HSE06 hybrid DFT gives Sr2HgGe [P4/mmm] (P4/mmm chemical order, 67% hetero-pairs) (remark: doubtful: it includes the strain energy of another functional's geometry) an energy relative to the Fm-3m order of 12.53 meV/atom.